First-principles data

We ran PBEsol on the (001) surface plane of Co5Ga6 in Immm, No. 71 (12.0 Å thick layer) and found that its work function Φ is 4.79 eV.

We ran HSE06 on the (001) surface plane of Ir2Si in Pnma, No. 62 (15.3 Å thick layer) and found that its work function Φ is 5.07 eV.

We ran TM on the (110) surface plane of LaNi2GeSb in P4/nmm, No. 129 (4.3 Å thick layer) and found that its work function Φ is 4.03 eV.

When a (010) slab of RuPdO4 (t_film ≈ 10 Å, surface ∥ parent {110}_tet, C replacing the outermost O) is calculated with PBEsol, the work function Φ is 5.69 eV.

When the (10-10) surface of Zr2NiZn3 in P63/mmc (13.2 Å film) is calculated with r2SCAN, the work function Φ is 3.67 eV.

When the (101) surface of Ta4GeSi in P4/mcc (5.9 Å film) is calculated with HSE06, the work function Φ is 3.92 eV.

When the (001) surface plane of GdRu2B2 in Fddd, No. 70 (4.9 Å thick layer) is calculated with PBEsol+U+SOC, the work function Φ is 3.44 eV.

We ran HSE12s on the (110) surface of SrAg2Al2 in P4/nmm (6.6 Å film) and found that its work function Φ is 3.48 eV.

When the (001) surface plane of Au3Ag2Sn2 in C2/m, No. 12 (12.7 Å thick layer) is calculated with TASK, the work function Φ is 4.31 eV.

We ran LDA on the (11-20) surface of MoAs in P-6m2 (8.3 Å film) and found that its work function Φ is 4.79 eV.

We ran r2SCAN on the (101) surface plane of Nb2Si in I4/mcm, No. 140 (5.9 Å thick layer) and found that its work function Φ is 3.80 eV.

We ran PBEsol+SOC on the (10-11) surface of Rh2Co3 in R-3m (4.5 Å film) and found that its work function Φ is 4.81 eV.

When a (001) film of ScZr8 (about 9 Å thick, with Hf for the outermost Sc) is calculated with optPBE-vdW, the work function Φ is 4.11 eV.

We ran r²SCAN+SOC on the (100) surface plane of CaYZn4 in Immm, No. 71 (6.6 Å thick layer) and found that its work function Φ is 3.34 eV.

We ran MS1 on the (100) surface plane of AuAg2In in I-4m2, No. 119 (8.3 Å thick layer) (remark: doubtful) and found that its work function Φ is 4.25 eV.

We ran r²SCAN+D3(BJ)+SOC on a 2D slab of V2Te3 in C2/m, No. 12 (layer count 2) and found that its work function Φ is 4.68 eV.

When the (010) surface plane of WAs2 in Cmc21, No. 36 (11.7 Å thick layer) is calculated with PBEsol, the work function Φ is 4.85 eV.

We ran mBEEF on the (110) surface of Hf3Pd5 in P4/mmm (9.6 Å film) and found that its work function Φ is 4.20 eV.

We ran r2SCAN on the (110) surface of Hf5RuRh4 in P4/mmm (9.3 Å film) and found that its work function Φ is 4.10 eV.

When the (0001) surface plane of Cu2Sn3 in R-3c, No. 167 (5.2 Å thick layer) is calculated with HSE06, the work function Φ is 3.92 eV.

When the (101) surface plane of Nb2Pt in I4/mcm, No. 140 (6.0 Å thick layer) is calculated with HSE06, the work function Φ is 4.31 eV.

When the (100) surface of Pt2CuIn in I4/mmm (4.0 Å film) is calculated with r2SCAN, the work function Φ is 4.85 eV.

When the (0001) surface plane of ScAl2Si2 in P-3m1, No. 164 (12.3 Å thick layer) is calculated with LDA, the work function Φ is 4.36 eV.

We ran r2SCAN on the (110) surface plane of NiCuAl in I4mm, No. 107 (6.2 Å thick layer) and found that its work function Φ is 4.83 eV.